Simulation summary

InGaZnO4 (R3m) with Tl on 6.25% of the Ga sites (7.7×10²⁰ cm⁻³), crystal with Ga and Zn in separate layers, periodic array of neutral dopants, at the undoped r2SCAN lattice, no spin-orbit coupling by LAK on r2SCAN geometries (remark: not checked against measurements) => number of free carriers per dopant in the host's bands 0.00